H2 adsorbed on H-precovered (15.7 nm⁻²) Si-terminated TaSi2(10-12), slab area 1.53 × 10⁻¹⁴ cm² per cell by optB88-vdW//rev-vdW-DF2 (remark: the same calculation in rev-vdW-DF2 missed its lab check on clean surfaces; the surface itself rearranges; the layer rearranges into a lower form than its reference; the search may have missed a lower arrangement of the layer) → ΔE_ads (negative for stable adsorption) -0.08 eV, change in adsorbate binding energy from the clean surface (positive = weakened, negative = strengthened) -0.01 eV